RbOs2O6 (space group Fd-3m) by DFT (r2SCAN) -> ε_misfit for the best simple lattice match to SrTiO3(111) without symmetry breaking 22.73 %